Simulation summary

ScGeSe2I (I-4m2), (001) biaxial strain, ε∥ = -2.4%, ε⊥ = 0 by PBEsol => mean distance to the nearest neighbour 2.631 Å, shortest distance from Se to its first shell of neighbours 2.527 Å, longest distance from Se to its first shell of neighbours 2.664 Å
Mg7SeTe6 (R-3m), -1.2% equibiaxial strain in (0001) by PET-OMat-S+D3(BJ) (machine-learned potential) => energy relative to the unstrained cell 2.414 meV/atom, mean in-plane stress, positive in tension -1.360 GPa